PET-MAD-S 1.6 (machine-learned potential) predicts that Ta₂NbV₃N₆ (P31m, trigonal) has an incompressibility of 237 GPa.
LDA predicts that a neutral Ag-on-Se antisite in chalcopyrite AgInSe2 (I-42d) (32-atom cell, from the pure elements) (remark: doubtful: it includes the strain energy of another functional's geometry) has an E_f of 2.55 eV.
PBE+D3(BJ) predicts that Mo₄STe₇ (Pm, monoclinic) has an atomic volume of 23.3 Å³/atom.
r2SCAN+D3(BJ) predicts that GeSSe (P21/m) has a calculated bandgap energy of 0.00 eV.